{"formula": "BaEuAg2P2", "sg": "P-3m1", "xc": "DFT-HSE06", "calculated direct band gap [eV]": 0.74}
{"formula": "CsGaZrBr6", "sg": "P-31c", "xc": "DFT-HSE06", "calculated direct band gap [eV]": 2.89, "calculated SOC-corrected band gap [eV]": 2.79}
{"formula": "CaLa2O4", "sg": "Fd-3m", "xc": "DFT-HSE06", "calculated direct band gap [eV]": 5.35, "calculated SOC-corrected band gap [eV]": 5.24}
{"formula": "FrCuGaF6", "sg": "Imma", "xc": "DFT-r2SCAN", "calculated direct band gap [eV]": 1.19, "calculated SOC-corrected band gap [eV]": 1.15}